Calculated properties

According to PBE+D3, a sheet of BiSbSeTe2 [C2/m] (2 layers) has a me* of 0.09 m_e.